Computed values

We ran MACE-MPA-0 (machine-learned potential) on ZrSiC₂ (P3m1) (remark: without LO-TO splitting) and found that its highest zone-center phonon frequency is 701 cm-1.
We ran PET-OMAD-S (machine-learned potential) on ScAlN2 (R3m) and found that its formation energy is -1.50 eV/atom.
When Al4P3As (P-4m2) is calculated with HSE06 hybrid DFT, the calculated smallest direct gap is 2.227 eV.
We ran r2SCAN+D3(BJ) on CdSSe4 (Pmn21) (+1.6% uniaxial strain along [100]) (remark: doubtful) and found that its mean electron effective mass is 1.29 m_e.